a neutral 180° domain wall in SnS-type monolayer PbGeTe$_{2}$ with Ge and Te on top and Pb and Te at the bottom (initial wall position between rows, 10-cell supercell containing two walls) was studied in DFT-LDA (remark: not checked against measurements; the wall may be at a saddle, and functionals differ widely), where its domain wall energy (negative if stripe domains are favored) equals 26.32 meV/Å, its DW thickness via the steepest gradient between neighboring rows equals 7.2 angstrom and its max. polar off-centering between DWs divided by the monodomain value equals 0.99.

1L NbOCl$_{2}$ (NbOI$_{2}$-type) with a neutral 180° domain wall (at +4% strain along the metal-oxygen chain axis with the other axis held, started within a pair of chains, two walls per 4 cells) was studied in DFT (PBEsol) (remark: not checked against measurements; the wall may be at a saddle, and functionals differ widely), where its domain wall energy (negative if stripe domains are favored) equals 2.25 meV/Å, its DW thickness via the steepest gradient between neighboring rows equals 3.0 angstrom and its max. polar off-centering between DWs divided by the monodomain value equals 1.